First-principles data

[r2SCAN + SOC] InLi3H6 (space group P21/c, monoclinic): r2SCAN gap with the coupling = 3.18 eV
[r2SCAN + SOC] NaAgF6 (space group R-3): r2SCAN gap with the coupling = 2.08 eV
[r2SCAN + SOC] Ag5ClF4 (space group I4/m, tetragonal): r2SCAN gap with the coupling = 0.34 eV
[r2SCAN + SOC] AgCs2H3 (space group C2/c, monoclinic): r2SCAN gap with the coupling = 2.26 eV
[r2SCAN + SOC] Pb2K5F13 (space group C2/m, monoclinic): r2SCAN gap with the coupling = 3.55 eV
[r2SCAN + SOC] BaNa4Br6 (space group Cmcm, orthorhombic): r2SCAN gap with the coupling = 4.67 eV
[r2SCAN + SOC] AuCuCl4 (space group C2/c, monoclinic): r2SCAN gap with the coupling = 0.68 eV
[r2SCAN + SOC] TlCo3O6 (space group C2/m): r2SCAN gap with the coupling = 0.60 eV
[r2SCAN + SOC] TaTiGaO6 (space group P42nm, tetragonal): r2SCAN gap with the coupling = 2.33 eV
[r2SCAN + SOC] 1:2 ordered perovskite barium calcium niobate: r2SCAN gap with the coupling = 3.31 eV
[r2SCAN + SOC] Na4GeS4 (space group P-421c, tetragonal): r2SCAN gap with the coupling = 2.92 eV
[r2SCAN + SOC] Li6SeO6 (space group R-3, rhombohedral): r2SCAN gap with the coupling = 3.15 eV
[r2SCAN + SOC] Sr6YGaB6O18 (space group R-3, rhombohedral): r2SCAN gap with the coupling = 5.41 eV
[r2SCAN + SOC] AuLaBaTe3 (space group Cmcm, orthorhombic): r2SCAN gap with the coupling = 0.99 eV
[r2SCAN + SOC] In2SiSeS2 (space group C2/m, monoclinic): r2SCAN gap with the coupling = 1.12 eV
[r2SCAN + SOC] CsGe2Cl5 (space group I4/mcm, tetragonal): r2SCAN gap with the coupling = 2.96 eV
[r2SCAN + SOC] InAgGeTe4 (space group I-4, tetragonal): r2SCAN gap with the coupling = 0.72 eV
[r2SCAN + SOC] Ba3OsO7 (space group P4/mbm): r2SCAN gap with the coupling = 0.38 eV
[r2SCAN + SOC] C6H21Cl3N2 (space group P21, monoclinic): r2SCAN gap with the coupling = 6.17 eV
[r2SCAN + SOC] Cd5GeCl12 (space group C2/m): r2SCAN gap with the coupling = 3.35 eV
[r2SCAN + SOC] HfH2Se (space group R3m, rhombohedral): r2SCAN gap with the coupling = 0.69 eV
[r2SCAN + SOC] LaBaLiBr6 (space group P-31c, trigonal): r2SCAN gap with the coupling = 4.30 eV
[r2SCAN + SOC] Au4ICl3 (space group Cmm2, orthorhombic): r2SCAN gap with the coupling = 1.76 eV
[r2SCAN + SOC] Ta2RhIrGe2 (space group Pm): r2SCAN gap with the coupling = 1.16 eV
[r2SCAN + SOC] InNaRb2Sb2 (space group Ibam, orthorhombic): r2SCAN gap with the coupling = 0.92 eV
[r2SCAN + SOC] PbCs (space group I41/acd, tetragonal): r2SCAN gap with the coupling = 0.65 eV
[r2SCAN + SOC] C10H12ClNO3S (space group P-1, triclinic): r2SCAN gap with the coupling = 4.01 eV
[r2SCAN + SOC] Rb2CeUO6 (space group Fm-3m): r2SCAN gap with the coupling = 1.60 eV
[r2SCAN + SOC] KTlZrTe3 (space group P21/m): r2SCAN gap with the coupling = 0.38 eV
[r2SCAN + SOC] BiGaRh2Nb2 (space group I-42d, tetragonal): r2SCAN gap with the coupling = 0.64 eV
[r2SCAN + SOC] ZnLa2RaO5 (space group I4/mcm, tetragonal): r2SCAN gap with the coupling = 3.56 eV
[r2SCAN + SOC] CsCaScF6 (space group Imma): r2SCAN gap with the coupling = 7.08 eV